| formula | system | functional | remark | reverse activation energy relative to the separately adsorbed products [eV] |
|---|---|---|---|---|
| HF(a) → F(a) + H(a) on the Mo(110) surface predosed with carbon to a coverage of 11.6 atoms/nm² | periodic surface cell of 1.12 square nanometres | RPBE//rev-vdW-DF2 | the surface itself rearranges; the layer rearranges into a lower form than its reference; the layer has a lower arrangement that the search missed; counts from the reactant's rearranged layer; the search may have missed a lower arrangement of the layer; may include a further rebuilding of the surface | 2.27 |